r2SCAN meta-GGA predicts that Au7Ag5 (C2/m) has a lattice parameter a of 5.032 Å, a length of lattice vector b of 8.763 Å, a cell length c of 9.633 Å, a ρ_calc of 15.24 g/cm^3, a ⟨dNN⟩ of 2.895 Å and a β angle of the conventional unit cell of 100.3 degrees.
GGA-PBEsol predicts that a neutral Ge vacancy in Sc2RhGeSi (C2/m) (30-atom cell, from the pure elements) has a ΔEf of 3.24 eV.
GGA-PBEsol predicts that a (010) film of SrWO4 (about 12 Å thick (on the ordered crystal's own axes)) has an E_vac − E_VBM of 6.87 eV.
r2SCAN meta-GGA predicts that substitutional selenium on the tellurium site (Se_Te) (next to 3 Pb and 3 Sn) in Pb3SnTe4 (R-3m) (1 in every 16 substituted) has an average distance from the dopant site to its 6 nearest neighbors of 3.152 Å.
TM gives the LaBi3 (100) surface (I4/mmm) (11.8 Å thick layer) a work function of 3.76 eV.
r2SCAN+rVV10 predicts that substitutional phosphorus on the nitrogen site (P_N) (next to 2 Si and 2 Sn) in Sn3GeSi2N8 (R3m) (1 in every 16 substituted) has a substitution energy of 2.85 eV.
r2SCAN meta-GGA gives ordered ScTe0.5Se0.5 (P-6m2) a formation energy per atom of -1.57 eV atom⁻¹.
PBEsol+U gives the SrCoAsO6 (11-20) surface (P312) (7.3 Å thick layer) (remark: doubtful: it includes the strain energy of another functional's geometry) a surface energy per unit area of 0.93 J/m^2.
r2SCAN+D3(BJ) gives substitutional arsenic on the tellurium site (As_Te) (site 2 of 4) in Cd5ZnSe2Te4 (P3m1) (1 in every 16 substituted) (remark: doubtful) a total spin magnetic moment of the cell of 0.487 μB and a largest local magnetic moment (spin contribution) of 0.090 μB.
r2SCAN meta-GGA predicts that a nanosheet of TiSn3S8 (P2/m) (1 monolayer) has a CBM effective mass of 0.45 m0.
MS2 predicts that Co2Ni2IrAl5 (C2/m) (remark: doubtful: it includes the strain energy of another functional's geometry) has a formation energy per atom of -0.69 eV atom⁻¹.
GAM gives the (11-20) surface of BaIrSbO6 (P312) (5.3 Å film) an E_vac − E_VBM of 5.39 eV.